First-principles data

1. a single Co adatom on bare rutile TiO2(110): r2SCAN+rVV10 (remark: this method missed its lab check on metal adatoms; may depend on the cell and k-mesh; depends on the slab's thickness; one such structure, met by chance) adsorption energy from the free atom, once it has entered or rearranged the surface -3.368 eV